IrBiSb (space group P2<sub>1</sub>/c); r2SCAN+rVV10; heat of formation -0.3 eV atom⁻¹
Mg14Ge17N32 (space group P1); r²SCAN; heat of formation -0.6 eV atom⁻¹
Cu<sub>2</sub>ScO<sub>4</sub> (space group C2/c); r2SCAN+U; heat of formation -1.8 eV atom⁻¹
HgIn<sub>4</sub>Te<sub>3</sub> (space group P2/c); r2SCAN+rVV10; heat of formation -0.3 eV atom⁻¹
MnRu<sub>2</sub>Ga<sub>3</sub> (space group C2); r²SCAN; heat of formation -0.3 eV atom⁻¹
tetragonal barium titanate; r²SCAN; heat of formation -3.4 eV atom⁻¹ [expt.: formation enthalpy = -397.6 kcal/mol, or -3.448 eV/atom (298 K)]
lithium amide (space group P2<sub>1</sub>2<sub>1</sub>2); vdW-DF3-opt2; heat of formation -0.5 eV atom⁻¹ [expt.: LiNH2 (I-4): formation enthalpy = -179.5 kJ/mol, or -0.4651 eV/atom (single crystal, 298 K)]
KPt4Cu (space group P-6m2); r²SCAN; heat of formation -0.2 eV atom⁻¹